{"formula": "Mo-Co-Ni compound Mo₂Co₂Ni", "sg": "I4/mmm, #139", "case": "(110) slab, slab thickness = 3.7 Å", "xc": "PBEsol", "workfunction [eV]": 4.51}
{"formula": "Be-Mn compound Be₂Mn", "sg": "P6₃/mmc, #194", "case": "(101̄0) slab, slab thickness = 3.6 Å", "xc": "PBEsol", "workfunction [eV]": 4.81}
{"formula": "LaRu2P2", "sg": "I4/mmm", "case": "(101) surface, 11.3 Å film", "xc": "PBE+rVV10L", "workfunction [eV]": 4.70}
{"formula": "MnAu2Al", "sg": "Fm-3m", "case": "(110) surface, 8.9 Å film", "xc": "PBEsol", "workfunction [eV]": 4.73}